compound; symmetry; theory; frequency of the lowest Γ-point optical mode (negative values denote imaginary frequencies) [cm^-1]
SrCaAu2Zn; Imm2; r²SCAN; 53.92
Co2ZrGe2; I4/mmm; r²SCAN; 139.4